In3AlP3Sb in Cm, neutral P on the Al site, relative to the pure elements, supercell of 32 atoms | r2SCAN | formation energy: 2.55 eV
alpha-TiCr2, Hf incorporated on the Ti sublattice, substituted fraction x = 1/8 | r2SCAN | density of states within about 0.4 eV of the Fermi level: 0.604 states/eV per atom
CuFeCoGe2 in P2/c, Au incorporated on the Cu sublattice, substituted fraction x = 1/6 | GAM (remark: doubtful: it includes the strain energy of another functional's geometry) | substitution energy: 0.74 eV
B11 TiAg in P4/nmm, Ni substituting for Ag, 25% Ni | TASK | density of states within about 0.4 eV of the Fermi level: 0.521 states/eV per atom